Within r2SCAN + T-matrix and Boltzmann transport, a H interstitial (H_{i}) in 4H-silicon carbide (4H host, 1×10²⁰ defects per cm³ in charge state +1, scattering by free electrons and holes omitted) (remark: this method missed its lab check on dopants that give free carriers; the defect's scattering is probably a little low; rough, as an atom is too loosely held to be harmonic) is found to have an average inverse phonon lifetime due to defects at 2 THz of 0.21 ns⁻¹, an average inverse phonon lifetime due to defects at 3 THz of 2.3 ns⁻¹, an average inverse phonon lifetime due to defects at 4 THz of 140 ns⁻¹, an average inverse phonon lifetime due to defects at 6 THz of 48 ns⁻¹, an average inverse phonon lifetime due to defects at 8 THz of 26 ns⁻¹ and an average inverse phonon lifetime due to defects at 12 THz of 58 ns⁻¹.